Calculated properties

At the r²SCAN level, Sc substituting for Ti in Heusler TiCo2Al (1 out of 8) shows a density of states within about 0.4 eV of the Fermi energy of 0.367 states/eV per atom, a spin polarization P close to the Fermi level of 79.76 %, a total spin magnetic moment of the cell of 7 μB and a maximum local spin moment of 0.772 μB.